Calculated properties

formula; symmetry; case; functional; ionization potential (IP) [eV]
CoI₃; #12; sheet, layer number N = 1; revTPSS; 5.51